Calculated properties

O1 P1 Zr2 [#166], external pressure of 7.5 GPa by LAK (remark: doubtful: the average over energy may be far from the value at the Fermi level itself, and can even change the other way) -> density of states within about 0.2 eV of the Fermi level 0.500 states/eV per atom